DFT results

crystal; space group; method; bulk modulus [GPa]
CaBiZnVO6; No. 4; r²SCAN; 118
Ti4AlSn2N2; No. 187; r²SCAN; 129
Y4Cd3F18; I-43m; GGA-PBEsol; 79
Ba2AlSbTe2; Pnma; r²SCAN+rVV10; 33
Ni4Al3Ge; No. 229; DFT-LDA; 191
Ca4BiO6; R3; r²SCAN+rVV10; 66
Ba4PdPt3Si4; No. 1; r²SCAN; 51
CuPdVO6; No. 102; r²SCAN; 210
TiV2CrTc2; Cmmm; r²SCAN; 195
Ti4MoB2HSe; I4/mcm; GGA-PBEsol; 197
Al2Hf2O7; Fd-3m; r²SCAN; 254
Nd6CuW2O13Cl5; No. 2; r²SCAN+rVV10; 114
Na2CdSnTe4; No. 82; r²SCAN+rVV10; 19
Sb2TeSe2; No. 160; r²SCAN+rVV10; 34
Ni3Ta7O20; No. 2; r²SCAN; 178
ScMg17Ge9; No. 119; r²SCAN; 56
TaMoO5; No. 12; r²SCAN+U; 161
CsRbC2O4; No. 14; r²SCAN+rVV10; 27
Pb3Ta4O13; No. 160; r²SCAN; 125
Co4NiPt4; C2/m; r²SCAN; 226
HfZr2Si; P42/n; r²SCAN; 122
Li7AgGa8Te16; No. 81; r²SCAN; 31
MgInO(PO4); Pnma; r²SCAN+rVV10; 103
LaTi3NbN5; No. 25; r²SCAN; 246
ThOs2P2; No. 15; r²SCAN; 192
Ag3TiTaS6; No. 143; r²SCAN+rVV10; 66
ZnBe2S3; P61; r²SCAN; 90
Y8O7(O2)5; No. 2; r²SCAN+rVV10; 158
Y2Te2Se; No. 166; r²SCAN; 20
La2MoO6; No. 15; r²SCAN+U; 98
Sc12Co2Ru2IrSn; No. 71; r²SCAN; 85
Rb2Sr2TiNb2O10; No. 37; r²SCAN; 86